Calculated properties

[r2SCAN+rVV10] HNMe2 adsorbed on 4H-SiC(0001), with one OH on each top Si atom, coverage 1.02 per nm², intact (remark: an idealized termination): min. d(H···N), H-bond with surface O-H as the donor = 1.50 Å
[r2SCAN+rVV10] acetic acid adsorbed on amorphous Si2N2O with 1.7 NH2, 3.4 OH and 3.4 NH per nm², coverage 0.85 per nm², intact (remark: one small patch, and a learned potential made the glass; the surface is metastable, as it has a lower form): O-H(ads)···N hydrogen bond length (shortest, H···N) = 1.64 Å, maximum change in O–H bond length upon adsorption = 0.063 Å, maximum change in C–O bond length upon adsorption = -0.035 Å, maximum change in C–H bond length upon adsorption = 0.003 Å
[r2SCAN+rVV10] tetramethylethylenediamine adsorbed on hydroxylated α-Al2O3(0001), with 15.3 bridging OH per nm², coverage 0.73 per nm², intact: min. d(H···N), H-bond with surface O-H as the donor = 1.86 Å, maximum change in C–N bond length upon adsorption = 0.011 Å
[r2SCAN+rVV10] EtCOOH adsorbed on amorphous SiO2 with 4.1 OH per nm², coverage 0.69 per nm², intact (remark: one small patch, and a learned potential made the glass; the surface is metastable, as it has a lower form): shortest O-H···O hydrogen bond length, from surface H to acceptor O = 1.72 Å, maximum change in C–O bond length upon adsorption = -0.024 Å, maximum change in O–H bond length upon adsorption = 0.012 Å
[r2SCAN+rVV10] N2 on the 2×1 Si(100) surface, each dimer half OH- and half H-terminated, with the OH ends all on one side of the row, coverage 0.85 per nm², intact: min. d(H···N), H-bond with surface O-H as the donor = 2.25 Å, maximum change in N–N bond length upon adsorption = 0.000 Å
[r2SCAN+rVV10] β-phase Si3N4(0001) with 6.0 NH2 and 6.0 NH per square nanometre and HCOOH adsorbed on it, coverage 0.67 per nm², intact: O-H(ads)···N hydrogen bond length (shortest, H···N) = 1.52 Å, maximum change in O–H bond length upon adsorption = 0.101 Å, maximum change in C–O bond length upon adsorption = -0.034 Å, maximum change in C–H bond length upon adsorption = 0.005 Å
[r2SCAN+rVV10] O3/GaN(0001) with NH2 and NH3 on the top-layer Ga atoms in a 3:1 ratio, coverage 0.95 per nm², intact (remark: the slab has an unscreened polarization field; at best metastable, as a reacted form is lower in r2SCAN+rVV10): min. d(H···O), H-bond with surface N-H as the donor = 2.17 Å, maximum change in O–O bond length upon adsorption = 0.028 Å
[r2SCAN+rVV10] HF adsorbed on AlN(10-10) with one OH on each top Al and one H on each top N, coverage 1.08 per nm², intact (remark: the surface is metastable, as it has a lower form): F-H(ads)···O hydrogen bond length (shortest, H···O) = 1.37 Å, maximum change in F–H bond length upon adsorption = 0.099 Å
[r2SCAN+rVV10] clean IrO2(110) with adsorbed HCl, coverage 0.83 per nm², intact (remark: the search probably missed a loosely bound state; distant slab atoms move, so it may depend on the cell's size; the thin slab distorts; at best metastable, as a reacted form is lower in r2SCAN+rVV10; a bond of the surface opens): Cl-H(ads)···O hydrogen bond length (shortest, H···O) = 1.59 Å, maximum change in Cl–H bond length upon adsorption = 0.062 Å
[r2SCAN+rVV10] EtOH adsorbed on hydroxylated wurtzite ZnO(10-10), with 3.0 terminal OH, 3.0 bridging OH and 3.0 H2O per nm², coverage 0.75 per nm², intact: shortest O-H···O hydrogen bond length, from the adsorbate's H to the acceptor = 1.59 Å, maximum change in O–H bond length upon adsorption = 0.050 Å
[r2SCAN+rVV10] H2O* on rutile GeO2(110) fluorinated with 5.6 on-top and 5.6 bridging F per nm², coverage 0.93 per nm², intact: O-H(ads)···F hydrogen bond length (shortest, H···F) = 2.00 Å, maximum change in O–H bond length upon adsorption = 0.004 Å
[r2SCAN+rVV10] N2 adsorbed on hydroxylated anatase TiO2(001) with 4.7 × 10¹⁴ terminal OH per cm², coverage 0.78 per nm², intact (remark: the real surface's reconstruction is left out): min. d(H···N), H-bond with surface O-H as the donor = 2.21 Å, maximum change in N–N bond length upon adsorption = 0.000 Å
[r2SCAN+rVV10] W(NtBu)2(NMe2)2 adsorbed on TiN(111), with a full layer of O in the places of the next N, and H on one O in three, coverage 0.62 per nm², intact (remark: an idealized termination; at best metastable, as a reacted form is lower in r2SCAN+rVV10): min. d(H···N), H-bond with surface O-H as the donor = 1.69 Å, maximum change in W–N bond length upon adsorption = 0.054 Å, maximum change in C–N bond length upon adsorption = 0.024 Å
[r2SCAN+rVV10] CO2 adsorbed on amorphous HfO2 with 6.7 OH per nm², coverage 0.84 per nm², intact (remark: one small patch, and a learned potential made the glass; at best metastable, as a reacted form is lower in r2SCAN+rVV10): shortest O-H···O hydrogen bond length, from surface H to acceptor O = 2.18 Å, maximum change in C–O bond length upon adsorption = 0.004 Å
[r2SCAN+rVV10] MeOH adsorbed on bare α-MoO3(010), coverage 0.77 per nm², intact: shortest O-H···O hydrogen bond length, from the adsorbate's H to the acceptor = 2.18 Å, maximum change in C–O bond length upon adsorption = 0.008 Å, maximum change in C–H bond length upon adsorption = -0.002 Å, maximum change in O–H bond length upon adsorption = 0.002 Å
[r2SCAN+rVV10] HF adsorbed on a free monolayer of MoS2, coverage 0.72 per nm², intact: F-H(ads)···S hydrogen bond length (shortest, H···S) = 2.31 Å, maximum change in F–H bond length upon adsorption = 0.008 Å
[r2SCAN+rVV10] HCl adsorbed on hydroxylated β-Ga2O3(010) with 5.8 terminal OH and 5.8 bridging OH per nm², coverage 0.73 per nm², intact (remark: at best metastable, as a reacted form is lower in r2SCAN+rVV10): Cl-H(ads)···O hydrogen bond length (shortest, H···O) = 1.44 Å, maximum change in Cl–H bond length upon adsorption = 0.121 Å